HSE06 hybrid DFT predicts that C6H3Br3N2 in Pca21 has a calculated direct band gap of 4.71 eV and a bandgap calculated with spin–orbit coupling (SOC) of 4.68 eV.
r2SCAN meta-GGA gives La2NiAuZn in P21/m a formation energy of -0.6 eV per atom.